Calculated properties

PBE run on Rh, (001) face, 20.9 Å thick film (remark: doubtful: it includes the strain energy of another functional's geometry) finished: surface energy σ = 2.32 J m⁻²
LDA run on LiCu₂Sn [P6₃/mmc], (10-10) face, 7.3 Å thick film finished: surface energy σ = 1.72 J m⁻²
PBEsol run on dhcp Pd [P6₃/mmc], (0001) face, 6.8 Å thick film finished: surface energy σ = 1.65 J m⁻² [expt.: Pd (fcc, Fm-3m): mean surface energy 2.1 J/m²]
PET-OMat-S (machine-learned potential) run on MgLa₂TiO₆ [R-3], (11-20) face, 11.1 Å thick film finished: surface energy σ = 0.89 J m⁻²
PBE run on tetragonal ZnP₂, (001) face, 18.4 Å thick film (remark: doubtful: it includes the strain energy of another functional's geometry) finished: surface energy σ = 0.49 J m⁻²
PBE run on TaNiSi [F-43m], (110) face, 9.9 Å thick film (remark: doubtful: it includes the strain energy of another functional's geometry) finished: surface energy σ = 1.74 J m⁻²
PBEsol run on monteponite (CdO), (001) face, 9.4 Å thick film finished: surface energy σ = 0.69 J m⁻² [expt.: CdO (Fm-3m): mean surface energy 0.5 J/m² (rough surface enthalpy from heat of dissolution of powder, heat of solution calorimetry)]
MACE-MPA-0 (machine-learned potential) run on NiTi₂ [Fm-3m], (111) face, 10.1 Å thick film finished: surface energy σ = 1.40 J m⁻²
vdW-DF run on wurtzite CuCl [P6₃mc], (10-10) face, 13.2 Å thick film finished: surface energy σ = 0.13 J m⁻²
PET-OMat-S (machine-learned potential) run on AlScGaN₃ [I4mm], (110) face, 6.5 Å thick film finished: surface energy σ = 0.87 J m⁻²
PET-OMat-S (machine-learned potential) run on CoCuAs₄ [P-1], (110) face, 11.6 Å thick film finished: surface energy σ = 0.28 J m⁻²
MACE-MPA-0 (machine-learned potential) run on MoFePt₂ [P4/mmm], (110) face, 5.7 Å thick film finished: surface energy σ = 2.27 J m⁻²
PET-OMat-S (machine-learned potential) run on Sc₂InAl₃N₆ [P31m], (10-10) face, 4.9 Å thick film finished: surface energy σ = 1.54 J m⁻²
LDA run on chalcopyrite CuInSe2 [I-42d], (110) surface, 6.1 Å film (remark: doubtful: it includes the strain energy of another functional's geometry) finished: surface energy σ = 0.53 J m⁻²
PBEsol run on C54 TiGe₂ [Fddd], (100) face, 3.7 Å thick film finished: surface energy σ = 1.65 J m⁻²
SevenNet-0 (machine-learned potential) run on TiSe [Pnma], (001) face, 9.3 Å thick film finished: surface energy σ = 0.65 J m⁻²
PBE run on InGaSb₂ [P3m1], (11-20) face, 4.5 Å thick film (remark: doubtful: it includes the strain energy of another functional's geometry) finished: surface energy σ = 0.31 J m⁻²
PBE run on In₂PSb [P3m1], (11-20) face, 8.7 Å thick film (remark: doubtful: it includes the strain energy of another functional's geometry) finished: surface energy σ = 0.29 J m⁻²
PET-OMAD-S+D3(BJ) (machine-learned potential) run on AlB₂N₃ [Imm2], (100) face, 4.1 Å thick film finished: surface energy σ = 2.56 J m⁻²
PET-OMat-S (machine-learned potential) run on pyrite-type ZnSe₂, (110) face, 4.5 Å thick film finished: surface energy σ = 0.18 J m⁻²
PET-OMAD-S (machine-learned potential) run on Cu [Fm-3m], (110) surface, 8.8 Å film finished: surface energy σ = 1.97 J m⁻² [expt.: Cu (Fm-3m): mean surface energy 1.78 J/m²]
PBE run on NiSi₂ [Fm-3m], (111) face, 6.2 Å thick film (remark: doubtful: it includes the strain energy of another functional's geometry) finished: surface energy σ = 1.07 J m⁻²
r²SCAN run on Nb₂VCN₂ [I4/mmm], (110) face, 8.6 Å thick film finished: surface energy σ = 1.41 J m⁻²
PBE run on NbNO [I4₁md], (110) face, 4.2 Å thick film finished: surface energy σ = 1.49 J m⁻²
vdW-DF-cx run on LaNiC₂ [Amm2], (010) face, 4.6 Å thick film (remark: doubtful: it includes the strain energy of another functional's geometry) finished: surface energy σ = 2.11 J m⁻²
AM05 run on In₂GaAlN₄ [Cm], (010) face, 5.0 Å thick film (remark: doubtful: it includes the strain energy of another functional's geometry) finished: surface energy σ = 1.64 J m⁻²
r²SCAN run on Ta₂VN₃ [P-62m], (10-11) face, 7.2 Å thick film (remark: doubtful: it includes the strain energy of another functional's geometry) finished: surface energy σ = 2.52 J m⁻²
PBEsol run on Li₃Bi [P6₃/mmc], (0001) face, 12.7 Å thick film finished: surface energy σ = 0.37 J m⁻²
PBE run on half-Heusler ZrPtSn, (110) face, 13.6 Å thick film finished: surface energy σ = 1.72 J m⁻²
SevenNet-0 (machine-learned potential) run on MnCoB₂ [Pmn2₁], (100) face, 4.5 Å thick film finished: surface energy σ = 2.73 J m⁻²
MACE-MPA-0 (machine-learned potential) run on Cu₃Sn [P6₃/mmc], (0001) face, 6.4 Å thick film finished: surface energy σ = 0.82 J m⁻²
PBE run on VCo₂Sn [Fm-3m], (110) face, 4.3 Å thick film finished: surface energy σ = 1.35 J m⁻²